Simulation summary

Compound, Space group, Theory, Remark, Magnetic moment [μB per atom]
SmAgO2 (samarium silver oxide), #166, r2SCAN meta-GGA, 4f moments left out, 0.0
InGa2Te3 (indium gallium telluride), #12, HSE06 hybrid DFT, -, 0.0
Li2Ca6Zn, Fmmm, r2SCAN meta-GGA, -, 0.0
Sc3PbS, Pnma, r2SCAN meta-GGA, -, 0.0
Mg4Mo2O9 (magnesium molybdenum oxide), #165, HSE06 hybrid DFT, -, 0.0
SnGeO4, Cmmm, r2SCAN meta-GGA, -, 0.0
KMoO5PCl, #129, r2SCAN+U, -, 0.0
TlSe-type TlInS2, I4/mcm, r2SCAN+rVV10, -, 0.0
PbTe2 (lead telluride), #164, optB86b-vdW, -, 0.0
BaAlBO3F2, #190, r2SCANh, -, 0.0
Ca7W4O19 (calcium tungsten oxide), #12, HSE06 hybrid DFT, -, 0.0
Y2Ir5P2 (yttrium iridium phosphide), #166, r2SCAN meta-GGA, -, 0.0
Ge5Te6, P-31c, r2SCAN meta-GGA, -, 0.0
intermetallic Hf2Zn3, #139, r2SCAN meta-GGA, -, 0.0
intermetallic CaTl3, #221, r2SCAN+rVV10, -, 0.0
Sr3B2S6, #15, r2SCAN meta-GGA, -, 0.0
Ag2CdGeO4, I-4, r2SCAN meta-GGA, -, 0.0
Zr2AsSe, R3m, r2SCAN meta-GGA, -, 0.0
intermetallic LaHfRh, #129, r2SCAN meta-GGA, -, 0.0
intermetallic Ti3TcRh2, #164, r2SCAN meta-GGA, -, 0.0
Ti3Co2Ga3, P4/mmm, r2SCAN meta-GGA, -, 0.0
Th4Co3Sb8 (thorium cobalt antimonide), #115, r2SCAN+rVV10, the magnetic order is undecided, 0.2
intermetallic ScHf2NbCo8, #160, r2SCAN meta-GGA, -, 0.7
intermetallic Ni3RhZn4, #47, r2SCAN meta-GGA, -, 0.0